Calculated properties

| formula | symmetry | functional | result |
|---|---|---|---|
| orthorhombic NiV<sub>2</sub>O<sub>5</sub> | Cmcm | r²SCAN+U | largest atomic moment 1.65 μB; magnetisation 0.00 T; lead of parallel spins over the best other order -8 meV per magnetic atom |
| Lu2Zn2O5 | I-42d | DFT (r2SCAN) | net moment 0.0 μB/atom |